First-principles data

Li5PO (space group P4/mmm, #123) by DFT-HSE06 => calculated direct gap Eg,dir 2.152 eV, directionally averaged hole effective mass (harmonic mean) 0.370 m₀
Cr2V2C3 (space group C2/m, #12), +1.5% (001) biaxial strain by WC => near-Fermi-level density of states (DOS, window half-width ≈ 0.2 eV) 0.677 states/eV per atom
Mo4W5 (space group I4/mmm, #139), +4.5% uniaxial deformation along [110] by DFT-PBEsol => near-Fermi-level density of states (DOS, window half-width ≈ 0.2 eV) 0.532 states/eV per atom, ΔE vs. the undeformed cell 33.98 meV/atom, σ_uniaxial (tensile > 0) 15.22 GPa
HoSCl (space group Pmmn, #59), +0.75% uniaxial deformation along [001] by HSE06+D3(BJ) => net magnetization 1.33 Bohr magnetons per atom
MoTiVS6 (space group P3m1, #156), in the unit cell of WTiMoS6 by r²SCAN+D3(BJ) => spin polarization near EF -22.26 %, highest spin moment of any atom 0.993 μB
AgMnSrP (space group P4/nmm, #129) by DFT-PBEsol => bulk modulus B0 71 GPa
BaHg2P2 (space group P-3m1) by WC => near-Fermi-level density of states (DOS, window half-width ≈ 0.2 eV) 0.070 states/eV per atom
PaAsTe (space group P4/nmm, #129) by DFT-PBEsol => bulk modulus B0 91 GPa
VYOSe2 (space group C2/m, #12), ferromagnetic (001) planes stacked antiferromagnetically by DFT-PBEsol => mass per unit volume 6.050 g/cc, mean nearest-neighbor separation 2.304 angstrom
AuRbCs4O2Se (space group P4/mmm, #123) by DFT-r2SCAN => bulk modulus B0 22 GPa
VZrS2 (space group Pmma, #51), in the unit cell of ZrTiS2 by DFT-r2SCAN => net magnetization 0.43 Bohr magnetons per atom
Y2S2Se (space group Immm) by DFT-r2SCAN => formation energy from the elements -2.36 eV/atom
Ti3Ta2N4 (space group C2/m), at 4 GPa by PET-OMAD-S (machine-learned potential) => atomic volume 10.4 A^3/atom
FeCuSr2O3Se (space group P4/nmm, #129), in the unit cell of Ca2CuFeO3Se by DFT-HSE06 => net magnetization 0.62 Bohr magnetons per atom
CrSb2Se6 (space group R3, #146) by DFT-HSE06 => net magnetization 0.23 Bohr magnetons per atom
CoTa (space group P4/nmm, #129) by DFT-r2SCAN (remark: doubtful: a missing or small moment may come from starting with too little spin, or none) => formation energy from the elements 0.04 eV/atom